[r²SCAN] Li₂SiF₆ [P321]: slope of ω(P) for the highest-energy phonon = 5.3 cm-1/GPa, γi of the highest-frequency mode = 0.35, minimum of −∂ln ωi/∂ln V over modes with ωi ≥ 50 cm-1 = 0.13, bulk modulus = 53 GPa
[r2SCAN+rVV10] NbTe4 [P4/mcc]: slope of ω(P) for the highest-energy phonon = 2.9 cm-1/GPa, γi of the highest-frequency mode = 0.55, minimum of −∂ln ωi/∂ln V over modes with ωi ≥ 50 cm-1 = -0.3, bulk modulus = 42 GPa